Calculated properties

compound, space group, method, bulk elastic modulus [GPa]
WMo3Sb4O4F36, P1, r2SCAN+rVV10, 18
triclinic Sr16GeV7O32, P-1, r2SCAN+U, 133